crystal; symmetry; case; method; remark; result
CsRbAg2Se2; P4mm; -; LDA; -; V/N 26.7 Å^3/atom
Cs3FBr2; P-3m1; -; HSE06; -; calculated Eg 5.55 eV
MgCdZnTeO₆; R3, rhombohedral; -; EV93; -; directionally averaged hole effective mass (harmonic mean) 2.597 m₀
Fe₂P₂O₇ (ferrous pyrophosphate); C2/m, monoclinic; -; PBEsol+DMFT; -; calculated Eg 4.14 eV
Sr₃GeO₅; P4̄3m, cubic; at 10 GPa; HSE06; -; "cell length a 5.150 angstrom; crystal density 5.052 g cm⁻³; nearest-neighbor distance averaged over all atoms 2.060 angstrom; minimum distance from O to its nearest neighbors 1.726 angstrom; largest O–ligand distance in the first coordination shell 2.734 angstrom; relative volume change -8.725 %"
YbCo₂; Fd3̄m, cubic; +3% isotropic strain within the (001) plane; SOGGA; 4f moments left out; "electronic DOS in a window of about ±0.2 eV centered on the Fermi energy 1.388 states/eV per atom; spin polarization P close to the Fermi level -52.03 %; largest local magnetic moment (spin contribution) 1.252 μB; E_strain 4.109 meV atom⁻¹; ⟨σ∥⟩ (tension positive) 2.011 GPa"
ZnAg₅; P4/mmm, tetragonal; -; mBEEF; -; V/N 16.9 Å^3/atom
Ti₃Ta₂NbMo₃Al₃; Cmm2, orthorhombic; -; PBEsol; -; E_f -0.28 eV/atom